First-principles data

a mean-field microkinetic model on optB88-vdW//rev-vdW-DF2 (worse than guessing on published processes) gives thermal ALD of Mo on Mo(110) from MoO2Br2, then H2 (doses: 10 Pa for 2 s then 100 Pa for 10 s, with 5 s purges) (remark: this model missed its lab check; saturation is unsure, as dense layers rebuild the surface; no growth of Mo, with solid MoO2 favoured; that may be false, as this functional puts deposition too far uphill) a net Mo deposition per ALD cycle at 400 °C of 0.00 atoms/nm².